First-principles data

1. Al₄Ni₃ in C2/m, #12, (001) surface, 12.4 Å film: PBEsol γ_surf 2.34 J m⁻²
2. AlSb (aluminum antimonide), (110) surface, 8.8 Å film: r2SCAN IP 5.12 eV; vs observed: ionisation energy = 5.22 eV (single crystal, (110) face, 2e+17 carriers per cm³, 300 K, p-type, photoemission threshold)
3. As₁₅Te in P1, #1, middle pair: PBEsol (remark: doubtful) pair association energy (negative favors association) -0.080 eV
4. TiCu₄P₂As₂ in P4/mmm, #123, neutral missing phosphorus atom (v_P) (8-fold site), 36-atom cell: PBEsol average outward displacement of the defect's nearest neighbors -0.255 Å, greatest distance moved by any host atom 0.825 Å